Simulation summary

DFT-LDA run on rock salt GaN with Ca on 25% of the cation sites and Zr on 25% of the cation sites, stress-free, one quasi-random Ga24Ca12Zr12N48 cell (remark: not checked against measurements) finished: lattice parameter a = 4.516 Å
DFT-LDA run on orthorhombic Pca2₁ Hf0.5Zr0.5O2, (001)-oriented film at -1% biaxial strain, single Hf16Zr16O64 special quasirandom structure (remark: not checked against measurements) finished: lattice parameter a = 5.146 Å, lattice parameter b = 4.947 Å, lattice constant c = 5.049 Å
DFT-LDA run on Al0.75Sc0.25N:Be,O (rock salt, Be cation fraction 4.17%, O anion fraction 4.17%), cell and ions relaxed to zero stress, single Al34Sc12Be2N46O2 SQS cell (remark: not checked against measurements) finished: lattice parameter a = 4.133 Å
r2SCAN meta-GGA run on SrCd (Pm-3m) finished: lattice parameter a = 4.041 Å [experiment: a = 4.011 Å (CsCl type)]
r2SCAN+rVV10 run on wurtzite-type Al0.75Sc0.25N containing 4.17 at.% substitutional phosphorus on an anion basis, cell and ions relaxed to zero stress, single Al36Sc12P2N46 SQS cell (remark: not checked against measurements) finished: lattice parameter a = 3.252 Å, lattice constant c = 5.033 Å
DFT (PBEsol) run on anatase TiO2 with 4 interstitial H and 1 Ti vacancy in 16 formula units, lowest in energy of the arrangements tried, relaxed to σij = 0, P-4 space group, indexed on the ideal anatase cell with a ≤ b (remark: not checked against measurements) finished: lattice parameter a = 3.765 Å, b = 3.765 Å, lattice parameter c = 9.601 Å, V/f.u. = 34.02 Å3
DFT (PBEsol) run on rutile TiO2 with 1 Si for Ti in 8 formula units, (110) film clamped to the lattice of SnO2, space group P1, the ideal rutile cell's axes a ≤ b (remark: not checked against measurements; for one orientation of the dopants) finished: lattice parameter a = 4.597 Å, b = 4.629 Å, lattice parameter c = 3.211 Å, V/f.u. = 33.99 Å3, maximum deviation of the cell angles from 90° = 3.6 degrees
r2SCAN+rVV10 run on polar orthorhombic (Pca21) HfO2 with La on 6.25% of the cation sites and compensating vacancies on 1.56% of the O sites, (111) film at +1% biaxial strain, one quasi-random Hf30La2O63 cell (remark: not checked against measurements) finished: lattice parameter a = 5.284 Å, lattice parameter b = 5.066 Å, lattice constant c = 5.109 Å
RPBE run on SrNi2Ge (P63/mmc, no. 194) finished: lattice parameter a = 4.1803 Å, lattice parameter c = 10.6895 Å
r2SCAN meta-GGA run on wurtzite AlN with La on 33.3% of the cation sites, (0001) film at -2% biaxial strain, one quasi-random Al32La16N48 cell (remark: not checked against measurements) finished: lattice parameter a = 3.319 Å, lattice constant c = 5.504 Å
r2SCAN meta-GGA run on Ti2AlN (P63/mmc, no. 194) finished: lattice parameter a = 2.9768 Å, lattice parameter c = 13.6203 Å [experiment: a = 2.991, c = 13.619 Å (H phase)]
r2SCAN+rVV10 run on rutile-structured TiO2 with Ti-site Si substitution (3 in 8 f.u.), one quasi-random cell, stress-free, space group P-1, the ideal rutile cell's axes a ≤ b (remark: not checked against measurements; functionals give different space groups) finished: lattice parameter a = 4.501 Å, b = 4.506 Å, lattice parameter c = 2.832 Å, V/f.u. = 28.71 Å3, maximum deviation of the cell angles from 90° = 1.9 degrees
r2SCAN+rVV10 run on rutile TiO2 with 2 Al for Ti and 1 O vacancy in 8 formula units, lowest arrangement found, (001) film at +2% biaxial strain, space group Cm, the ideal rutile cell's axes a ≤ b (remark: not checked against measurements) finished: lattice parameter a = 4.625 Å, b = 4.625 Å, lattice parameter c = 2.919 Å, V/f.u. = 31.20 Å3, maximum deviation of the cell angles from 90° = 1.7 degrees
DFT-LDA run on In-substituted Al0.83Sc0.17N in the layered hexagonal phase, kept flat, with In at 8.33% cation-site occupancy, cell and ions relaxed to zero stress, single Al36Sc8In4N48 SQS cell (remark: not checked against measurements) finished: lattice parameter a = 3.376 Å, lattice constant c = 4.247 Å
DFT-LDA run on rock salt GaN with Zn on 12.5% of the cation sites and Zr on 12.5% of the cation sites, stress-free, one quasi-random Ga36Zn6Zr6N48 cell (remark: not checked against measurements) finished: lattice parameter a = 4.256 Å
DFT-LDA run on rock salt ZnO with Sr on 8.33% of the cation sites, stress-free, one quasi-random Zn44Sr4O48 cell (remark: not checked against measurements) finished: lattice parameter a = 4.309 Å